With r2SCAN meta-GGA, we obtain for SnHg$_{4}$Se$_{2}$Te$_{3}$ (space group #160) (remark: without LO-TO splitting) a highest Γ-point phonon frequency of 153 cm-1.

With r2SCAN meta-GGA, we obtain for CuPt$_{4}$ (space group #87) (remark: without LO-TO splitting) a highest Γ-point phonon frequency of 182 cm-1.